First-principles data

PET-OMat-S (machine-learned potential) gives CaIn2 [P6_3/mmc] (ε_biax = +1.5% in the (10-10) plane) a total energy per atom referenced to zero strain of 2.647 meV per atom and an average in-plane stress (tensile positive) of 0.984 GPa.
DFT (r2SCAN) predicts that MgGeN2 [P3m1] (-1.5% uniaxial strain along [0001]) has a total energy per atom referenced to zero strain of 2.405 meV per atom and a uniaxial stress (tension positive) of -4.032 GPa.
RPBE gives rock salt yttrium mononitride [Fm-3m] (ε_[110] = +0.8%, uniaxial) a total energy per atom referenced to zero strain of 0.823 meV per atom and a uniaxial stress (tension positive) of 2.163 GPa.
DFT (r2SCAN) predicts that La2SSe2 [P-6m2] (ε_biax = -0.5% in the (10-10) plane) has a total energy per atom referenced to zero strain of 0.365 meV per atom and an average in-plane stress (tensile positive) of -0.317 GPa.